DFT results

[r²SCAN] CrRuZn2 [P4mm]: calculated energy band gap = 0.0 eV
[r²SCAN] In₃Ga₈Sn [R3m]: calculated energy band gap = 0.0 eV